First-principles data

- gas-phase ligand exchange SiH3N(CH3)2 + CH3CH2OH → SiH2(N(CH3)2)(OCH2CH3) + H2: ωB97M-V//ωB97X-D3(BJ) (remark: this method missed its lab check on activation energies) activation enthalpy at 298 K (from separated reactants, singlet path) 107.1 kJ/mol
- gas-phase insertion reaction of SiF2 with Nb(CH3)3Cl2 giving Nb(SiF2CH3)(CH3)2Cl2: CCSD(T)//ωB97X-D3(BJ) (remark: the same calculation in ωB97M-V missed its lab check on activation energies; its basis overbinds saddles with such heavy atoms, so the barrier is probably too low) activation enthalpy at 298 K (from separated reactants, singlet path) -3.3 kJ/mol
- gas-phase reaction GeCl4 + CH3SH → GeCl3SCH3 + HCl: ωB97M-V//ωB97X-D3(BJ) (remark: this method missed its lab check on activation energies) activation enthalpy at 298 K (from separated reactants, singlet path) 98.2 kJ/mol
- gas-phase reaction SiH2Cl2 + SiH4 ⟶ 2 SiH3Cl: r2SCAN-D4//ωB97X-D3(BJ) (remark: not checked against measurements) activation enthalpy at 298 K (from separated reactants, singlet path) 165.1 kJ/mol
- gas-phase reaction Sn(CH3)2F2 + HF → Sn(CH3)F3 + CH4: PBE0-D3(BJ)//ωB97X-D3(BJ) (remark: the same calculation in ωB97M-V missed its lab check on activation energies) activation enthalpy at 298 K (from separated reactants, singlet path) 88.0 kJ/mol
- gas-phase reaction MoOF4 + H2O2 → MoO(OOH)F3 + HF: r2SCAN-D4//ωB97X-D3(BJ) (remark: the same calculation in ωB97M-V missed its lab check on activation energies) activation enthalpy at 298 K (from separated reactants, singlet path) 17.8 kJ/mol
- the gas-phase abstraction SiH(N(CH3)2)3 + CH3 → SiH(N(CH2)(CH3))(N(CH3)2)2 + CH4: PBE0-D3(BJ)//ωB97X-D3(BJ) (remark: the same calculation in ωB97M-V missed its lab check on activation energies) activation enthalpy at 298 K (from separated reactants, doublet path) 16.0 kJ/mol
- gas-phase reaction Hf(NH2)I3 + NH3 → Hf(NH2)2I2 + HI: CCSD(T)//ωB97X-D3(BJ) (remark: the same calculation in ωB97M-V missed its lab check on activation energies; the saddle lies below the separated products; its basis overbinds saddles with such heavy atoms, so the barrier is probably too low) activation enthalpy at 298 K (from separated reactants, singlet path) 61.6 kJ/mol
- the gas-phase abstraction GeH4 + CF3 → GeH3 + CHF3: PW6B95-D3(BJ)//ωB97X-D3(BJ) (remark: the same calculation in ωB97M-V missed its lab check on activation energies) activation enthalpy at 298 K (from separated reactants, doublet path) 4.8 kJ/mol
- oxidative addition reaction IrCl(CO)2 + CH4 → IrH(CH3)Cl(CO)2 in the gas phase: PW6B95-D3(BJ)//ωB97X-D3(BJ) (remark: the same calculation in ωB97M-V missed its lab check on activation energies) activation enthalpy at 298 K (from separated reactants, singlet path) 43.6 kJ/mol
- the gas-phase protolysis TaH3Cp2 + CH3C(O)OH → TaH3(CH3C(O)O)Cp + CpH: PBE0-D3(BJ)//ωB97X-D3(BJ) (remark: the same calculation in ωB97M-V missed its lab check on activation energies; part of the path wasn't followed, so the barrier may be higher) activation enthalpy at 298 K (from separated reactants, singlet path) 144.2 kJ/mol
- the gas-phase protolysis Sn(CH3O)(CH3)3 + CH3OH → Sn(CH3O)2(CH3)2 + CH4: PW6B95-D3(BJ)//ωB97X-D3(BJ) (remark: the same calculation in ωB97M-V missed its lab check on activation energies) activation enthalpy at 298 K (from separated reactants, singlet path) 110.2 kJ/mol
- the gas-phase protolysis TaH3Cp2 + CH3CH2OH → TaH3(CH3CH2O)Cp + CpH: r2SCAN-D4//ωB97X-D3(BJ) (remark: the same calculation in ωB97M-V missed its lab check on activation energies; part of the path wasn't followed, so the barrier may be higher) activation enthalpy at 298 K (from separated reactants, singlet path) 107.7 kJ/mol
- gas-phase oxidative addition Ir(hfac)(CO)2 + CH4 → IrH(hfac)(CH3)(CO)2, hfac: hexafluoroacetylacetonate: PBE0-D3(BJ)//ωB97X-D3(BJ) (remark: the same calculation in ωB97M-V missed its lab check on activation energies) activation enthalpy at 298 K (from separated reactants, singlet path) 145.6 kJ/mol
- addition reaction MoOCl3 + HI → Mo(OH)Cl3I in the gas phase: CCSD(T)//ωB97X-D3(BJ) (remark: not checked against measurements; its basis overbinds saddles with such heavy atoms, so the barrier is probably too low) activation enthalpy at 298 K (from separated reactants, doublet path) 52.5 kJ/mol
- gas-phase oxidative addition Pt(CH3)2(cod) + N2H4 → Pt(CH3)2(NH2)2(cod), cod: 1,5-cyclooctadiene: PW6B95-D3(BJ)//ωB97X-D3(BJ) (remark: the same calculation in ωB97M-V missed its lab check on activation energies; spin-contaminated) activation enthalpy at 298 K (from separated reactants, singlet path) 259.4 kJ/mol
- addition reaction WOCl4 + HBr → W(OH)BrCl4 in the gas phase: CCSD(T)//ωB97X-D3(BJ) (remark: not checked against measurements; its basis overbinds saddles with such heavy atoms, so the barrier is probably too low) activation enthalpy at 298 K (from separated reactants, singlet path) 90.0 kJ/mol
- reaction MoF5(g) + SiH3N(CH3)2(g) → Mo(N(CH3)2)F4(g) + SiH3F(g) (ligand exchange): r2SCAN-D4//ωB97X-D3(BJ) (ωB97X-V for some structures) (remark: not checked against measurements) activation enthalpy at 298 K (from separated reactants, doublet path) -67.3 kJ/mol
- gas-phase ligand exchange between InHCl2 and SiH4 to form InH2Cl and SiH3Cl: PBE0-D3(BJ)//ωB97X-D3(BJ) (remark: not checked against measurements) activation enthalpy at 298 K (from separated reactants, singlet path) 67.6 kJ/mol
- the gas-phase silylation NiCl2 + SiH2Cl2 → Ni(SiHCl2)Cl + HCl: PBE0-D3(BJ)//ωB97X-D3(BJ) (remark: not checked against measurements; the saddle lies below the separated products) activation enthalpy at 298 K (from separated reactants, triplet path) 87.2 kJ/mol
- the gas-phase silylation HfI4 + SiH2Cl2 → Hf(SiHCl2)I3 + HI: CCSD(T)//ωB97X-D3(BJ) (remark: not checked against measurements; the saddle lies below the separated products; its basis overbinds saddles with such heavy atoms, so the barrier is probably too low) activation enthalpy at 298 K (from separated reactants, singlet path) 175.9 kJ/mol
- gas-phase abstraction pathway from Nb(CH3O)5 + OH to Nb(CH3O)4(HCHO) + H2O: PBE0-D3(BJ)//ωB97X-D3(BJ) (remark: the same calculation in ωB97M-V missed its lab check on activation energies) activation enthalpy at 298 K (from separated reactants, doublet path) -75.9 kJ/mol
- gas-phase ligand exchange between TiHCl3 and SiH4 to form TiH2Cl2 and SiH3Cl: PW6B95-D3(BJ)//ωB97X-D3(BJ) (remark: not checked against measurements; the saddle lies below the separated products) activation enthalpy at 298 K (from separated reactants, singlet path) 83.0 kJ/mol
- gas-phase reaction MoOCl4 + CH3CH2OH → MoO(CH3CH2O)Cl3 + HCl: PBE0-D3(BJ)//ωB97X-D3(BJ) (remark: the same calculation in ωB97M-V missed its lab check on activation energies) activation enthalpy at 298 K (from separated reactants, singlet path) -5.4 kJ/mol
- gas-phase oxygen transfer Rh(EtCp) + N2O → RhO(EtCp) + N2: ωB97M-V//ωB97X-D3(BJ) (remark: this method missed its lab check on activation energies; a far lower saddle may exist) activation enthalpy at 298 K (from separated reactants, triplet path) -40.6 kJ/mol